| formula | functional | remark | rate per path of hopping along the step's foot (25 °C) [s⁻¹] | rate per path of hopping along the step's foot (100 °C) [s⁻¹] | rate per path of hopping along the step's foot (250 °C) [s⁻¹] | rate per path of hopping along the step's foot (400 °C) [s⁻¹] |
|---|---|---|---|---|---|---|
| one adsorbed rhodium atom at a step with a triangular microfacet (B type) on the (111) surface of silver | transition-state theory on RPBE with r2SCAN+rVV10's prefactor | the same calculation in r2SCAN+rVV10 missed its lab check on barriers; the adatom is metastable, as it's lower once it enters or rearranges the surface | 790000 | 1.6e+07 | 4.7e+08 | 3.1e+09 |
| one adsorbed niobium atom at a step with a triangular microfacet (B type) on the (111) surface of rhodium | transition-state theory on PBEsol | the same calculation in r2SCAN+rVV10 missed its lab check on barriers; the adatom is metastable, as it's lower once it enters or rearranges the surface | 66000 | 2e+06 | 9.5e+07 | 8.1e+08 |